Simulation summary

## Mn₃F₈ [P-1]
DFT-r2SCAN results
magnetic moment: 1.18 μB/atom

## Ir2HfSi [P63/mmc]
DFT-r2SCAN results
magnetic moment: 0.00 μB/atom

## TlC₄Br [Immm]
r²SCAN+rVV10 results
magnetic moment: 0.00 μB/atom

## V₂OCl₂ [I4/mmm]
DFT-r2SCAN results
magnetic moment: 0.00 μB/atom

## HfNaCsF₆ [P4/nmm]
DFT-r2SCAN results
magnetic moment: 0.00 μB/atom

## TiSr₂GeO₆ [Fm-3m]
DFT-r2SCAN results
magnetic moment: 0.00 μB/atom

## Cs2AgCuBr6 [C2/m]
HSEsol results
magnetic moment: 0.00 μB/atom

## InAuTh [P6₃mc]
DFT-r2SCAN results
magnetic moment: 0.00 μB/atom

## AlRbH₂ [Cmcm]
DFT-HSE06 results
magnetic moment: 0.00 μB/atom

## PtRhTe2 [R3m]
r²SCAN+rVV10 results
magnetic moment: 0.00 μB/atom

## Mn₂ON [Cm]
r²SCAN+rVV10 results
magnetic moment: 0.00 μB/atom

## AlFe₃C [R-3m]
DFT-r2SCAN results
magnetic moment: 0.00 μB/atom

## IrOs₄Nb₂Ta [Pmmm]
DFT-r2SCAN results
magnetic moment: 0.00 μB/atom

## lead(IV) chloride [P2₁/c]
DFT-PBE results
magnetic moment: 0.00 μB/atom

## TlNi2S3 [P-3m1]
DFT-PBE results
magnetic moment: 0.00 μB/atom

## lithium dihydrogen arsenate [P4₂cm]
r²SCAN+rVV10 results
magnetic moment: 0.00 μB/atom

## CdHg₄O₅ [Ama2]
r²SCAN+rVV10 results
magnetic moment: 0.00 μB/atom

## AcHfF7 [P21/m]
DFT-r2SCAN results
magnetic moment: 0.00 μB/atom

## VAgRb₂Cl₆ [C2/m]
r²SCAN+rVV10 results
remark: the magnetic order is undecided
magnetic moment: 0.20 μB/atom

## Cd₂P₆O₁₇ [P2₁/c]
r²SCAN+rVV10 results
magnetic moment: 0.00 μB/atom

## niobium tetrachloride [C2/m]
DFT-PBE results
magnetic moment: 0.00 μB/atom

## UCdBa₂O₆ [Fm-3m]
DFT-r2SCAN results
magnetic moment: 0.00 μB/atom

## FeK₂SiO₄ [Pc]
r²SCAN+U results
magnetic moment: 0.00 μB/atom

## RbVSe2 [P-1]
r²SCAN+rVV10 results
magnetic moment: 0.00 μB/atom